r²SCAN+rVV10 predicts that a slab model of the monoclinic HfO2 (100) surface (P21/c, free-standing, 6 cation layers) (uncapped, biaxial strain: +3%) (remark: not checked against measurements) has a σxx of the identically strained bulk (x ∥ 5.34 Å in-plane lattice vector, tensile > 0) of 12.88 GPa, an in-plane σ_bulk perpendicular to the 5.34 Å cell edge at the same strain (σ > 0 in tension) of 10.70 GPa, a σ12 magnitude for bulk material strained to match the film (axis 1 along the 5.34 Å cell edge, axis 2 in-plane) of 0.01 GPa, a longitudinal surface stress along the 5.34 Å edge of the surface cell (negative if compressive) of -0.77 N/m, a tension-positive surface stress at right angles to the cell's 5.34 Å side of -0.11 N/m and a magnitude of the surface shear stress along the 5.34 Å cell edge of 0.00 N/m.